Y2CBr2 [R-3m], sheet, 3 layers | TASK | ionization energy: 5.9 eV
rhombohedral InAl4P4Sb [R3m], neutral vacancy on the P sublattice (site 1 of 4), 40-atom cell | GGA-PBEsol (remark: doubtful) | net spin moment of the cell: 0.333 μB | largest spin moment on one atom: 0.039 μB
Ru4Ir [R-3m], Pt substituting for Ir, 1 in 7 | r²SCAN | substitution energy: 0.1 eV
Mn3Ga2Al2 [C2/m], (100) surface, 12.1 Å film | HISS (remark: doubtful: it includes the strain energy of another functional's geometry) | surface energy: 1.3 J/m²
(11-20) rhombohedral NiAg2Al5 surface [R3m], 4.3 Å film | PET-OMat-S (machine-learned potential) (remark: doubtful: the cells may differ in a second way, such as a distortion that only some of them made, so their differences needn't come from the stated change) | surface energy: 1.0 J/m²
(001) tetragonal FeRh4 surface [I4/mmm], 9.2 Å film | BEEF-vdW (remark: not the ground state) | density of states within about 0.2 eV of the Fermi level: 1.728 states/eV per atom | spin polarisation near the Fermi level: 4.60 % | largest spin moment on one atom: 2.770 μB
orthorhombic FeMnNi3 [Imm2] | PET-OMat-S (machine-learned potential) | volume: 11 Å³ per atom
(010) orthorhombic TiSnSb surface [Fddd], 12.1 Å film | r²SCAN | surface energy: 1.0 J/m²